Computed values

Compound & Symmetry & Method & Result \\
\hline
Y5MgSe6 & C2/m & r²SCAN & wavelength of the dip in reflectivity 410 nm; reflectance at the local minimum of the reflection spectrum 6 % \\
Sc3RuAg2 & P4/mmm & r²SCAN & Sc 3d projected DOS at the Fermi level (states/eV per Sc atom) 0.66; Ru 4d projected DOS at the Fermi level (states/eV per Ru atom) 0.21; Ag 4d projected DOS at the Fermi level (states/eV per Ag atom) 0.062 \\